Calculated properties

compound; system; theory; remark; barrier height [eV]
bare In0.5Ga0.5As(110) surface; "etch step (*AsH)(*Br)2GaBr → the surface without it + GaBr3(g) (GaBr3 leaving; once the site has reacted with 3 HBr), periodic surface cell, 1.46 nm² in area"; HSE06-D3(BJ)//r2SCAN+rVV10; "not checked against measurements; no saddle was found; the alloy is an ordered stand-in"; 1.98